DFT results

* ordered In0.4Ga0.6Sb (space group #44): DFT-r2SCAN volume per atom 31.3 Å³/atom
* Ni2TiCa (space group #123): MACE-MPA-0 (machine-learned potential) Hill shear modulus 35.40 GPa, Hill-averaged Young's modulus 92.63 GPa, elastic constant C11 138.8 GPa, elastic constant C12 60.67 GPa, elastic constant C13 45.81 GPa, elastic constant C33 143.7 GPa
* In3Ga2AlP6 (space group Pmm2): DFT-PBEsol calculated bandgap 1.16 eV
* BiScSe (space group #129): PET-OMat-S (machine-learned potential) volume per atom 25.8 Å³/atom
* InNi5 (space group #65): r2SCAN+rVV10 net magnetic moment μ 0.40 Bohr magnetons per atom
* ordered Mg0.4Hg0.6S0.2Te0.8 (space group #160): r2SCAN+SOC volume per atom 32.6 Å³/atom
* PbCdF6 (space group #148): SevenNet-0 (machine-learned potential) (remark: doubtful: it relaxed to a cell whose proportions differ from the given one's by over 8%; without LO-TO splitting) highest phonon wavenumber at q = 0 (without LO–TO splitting) 503 cm-1
* ordered Sr2PCl0.5Br0.5 (space group #10): r2SCAN+D3(BJ)-ATM volume per atom 30.5 Å³/atom
* SrCaCdI6 (space group P312): PET-OMat-S+D3(BJ) (machine-learned potential) Hill shear modulus 6.58 GPa, Hill-averaged Young's modulus 16.99 GPa, max. Γ phonon freq. (computed cell) 179.8 cm-1, alloy formation enthalpy from the P-31m parent compounds Ca2CdI6 and Sr2CdI6 1.734 meV atom⁻¹, Poisson's ratio (Hill) 0.291
* ordered PbS0.8Se0.2 (space group #139): PET-OMAD-S (machine-learned potential) Hill shear modulus 24.45 GPa, Hill-averaged Young's modulus 63.51 GPa, elastic constant C11 85.17 GPa, elastic constant C12 61.08 GPa, elastic constant C13 11.67 GPa, elastic constant C33 134.0 GPa
* ordered ZrSi0.75Ge0.25 (space group #6): DFT-PBEsol formation energy per atom -0.99 eV atom⁻¹
* Li2BaSnO4 (space group I-42m): rigid-ion Morse (force field) Hill shear modulus 21.14 GPa, Hill-averaged Young's modulus 57.57 GPa, elastic constant C11 131.7 GPa, elastic constant C12 66.52 GPa, elastic constant C13 36.05 GPa, elastic constant C33 99.50 GPa
* CuRu4Ti3 (space group #47), on the lattice of Ti3Ru4Al: DFT (LDA) density of states N(E) averaged over approximately E_F ± 0.2 eV 0.728 states/eV per atom
* Sc3S4 (space group #139), +1.6% biaxial strain in the (100) plane: AM05 density of states N(E) averaged over approximately E_F ± 0.2 eV 0.276 states/eV per atom, elastic strain energy 6.237 meV atom⁻¹, mean in-plane normal stress in the tension-positive convention 3.266 GPa
* Ga2Ir2YMg (space group #164): LDA+SOC density of states N(E) averaged over approximately E_F ± 0.2 eV 0.298 states/eV per atom
* Zn2KBO3Cl2 (space group #155), +1.5% biaxial strain in the (0001) plane: SevenNet-l3i5 (machine-learned potential) (remark: without LO-TO splitting) highest phonon wavenumber at q = 0 (without LO–TO splitting) 1184 cm-1